Computed values

We ran transition-state theory on optB88-vdW//r2SCAN+rVV10 on bis(cyclopentadienyl)dimethylhafnium adsorbed on AlN(0001), with NH2 on three in four of the top Al atoms and NH3 on the rest (1.00 nm² cell) (remark: not checked against measurements; the polar slab has an unscreened field) and found that its Arrhenius activation energy for molecular desorption (250 °C) is 0.71 eV, its log10 of the first-order rate constant for molecular desorption in s⁻¹ at 150 °C is 8.7, its log10 of the first-order rate constant for molecular desorption in s⁻¹ at 250 °C is 10.3, its log10 of the first-order rate constant for molecular desorption in s⁻¹ at 350 °C is 11.4 and its log10 of the first-order rate constant for molecular desorption in s⁻¹ at 450 °C is 12.2.
When the recoil ejection of MoO from the surface of monolayer of MoS2, then modified (S replaced by O: 2.9 per nm²) (kick along the outward normal to the group MoO as a whole with ligands that it shared with its neighbours, which has 4 Mo-S, 1 Mo-O and 2 O-Mo bonds to the surface and whose Mo lies 1.66 Å below the highest atom, 1.40 nm² cell at 0 K, one trajectory after a recoil of 19.29 eV) is calculated with r2SCAN molecular dynamics, the MoO height at 9.31 fs relative to its initial position is 0.520 angstrom, the MoO height at 20.25 fs relative to its initial position is 1.03 angstrom, the MoO height at 32.72 fs relative to its initial position is 1.51 angstrom, the MoO height at 46.12 fs relative to its initial position is 2.01 angstrom, the MoO height at 60.26 fs relative to its initial position is 2.52 angstrom and the MoO height at 75.11 fs relative to its initial position is 3.00 angstrom.